Calculations on PdPtS2 (Pmm2) with PBEsol yield a bulk modulus K of 130 GPa.
Calculations on InGaSSe (R3m) with PBE+D3(BJ) yield a bulk modulus K of 30 GPa.
Calculations on Hf2ZrTi5N4 (Amm2) with PET-OMat-S (machine-learned potential) yield a bulk modulus K of 189 GPa.
Calculations on In2Ga2As3Sb (R3m) with PBEsol yield a bulk modulus K of 57 GPa.
With PET-OMat-S (machine-learned potential), we obtain for Na5Cl3I2 (C2/m) a bulk modulus K of 18 GPa.
Calculations on AlInPAs (Pm) with PET-OMat-S (machine-learned potential) yield a bulk modulus K of 63 GPa.
With PBEsol, we obtain for Cd4ZnSe5 (I-4m2) a bulk modulus K of 54 GPa.
Calculations on Zn2InAlGa2O8 (Cm) with MACE-MPA-0+D3(BJ) (machine-learned potential) yield a bulk modulus K of 172 GPa.
Calculations on SnSi2Ge3 (P3m1) with MACE-MPA-0 (machine-learned potential) yield a bulk modulus K of 69 GPa.
With PET-MAD-S 1.6 (machine-learned potential), we obtain for Al3Ga3P2As3Sb (Cm) a bulk modulus K of 68 GPa.
Calculations on Si5C7 (P1) with PET-MAD-S 1.6 (machine-learned potential) yield a bulk modulus K of 200 GPa.
With PET-OMat-S (machine-learned potential), we obtain for L10 NiPd (P4/mmm) a bulk modulus K of 175 GPa.
With PBE, we obtain for Co2PtPdSi2 (P-4m2) a bulk modulus K of 188 GPa.
Calculations on ZrTiSi2 (Pmn21) with PET-OMAD-S (machine-learned potential) yield a bulk modulus K of 142 GPa.
With PET-OMAD-S (machine-learned potential), we obtain for W2MoO9 (P-3m1) a bulk modulus K of 227 GPa.
With PET-MAD-S 1.6 (machine-learned potential), we obtain for In5As3Sb2 (Cm) a bulk modulus K of 50 GPa.
Calculations on YScIn2N4 (Pmm2) with PBE yield a bulk modulus K of 164 GPa.
With SevenNet-0 (machine-learned potential), we obtain for SnSiO4 (C2) a bulk modulus K of 31 GPa.
Calculations on chalcopyrite magnesium silicon diphosphide (I-42d) with r2SCAN yield a bulk modulus K of 80 GPa.
Calculations on Cd5HgS2Se4 (P3m1) with PET-MAD-S 1.6 (machine-learned potential) yield a bulk modulus K of 51 GPa.
Calculations on Cd3ZnSe2Te2 (Cm) with PBE yield a bulk modulus K of 41 GPa.
Calculations on Rb2MgZnH6 (Fm-3m) with PBEsol yield a bulk modulus K of 42 GPa.
With MACE-MPA-0 (machine-learned potential), we obtain for NaLiTa2O6 (R3) a bulk modulus K of 71 GPa.
Calculations on RbKTc2O8 (I-4) with SevenNet-l3i5 (machine-learned potential) yield a bulk modulus K of 16 GPa.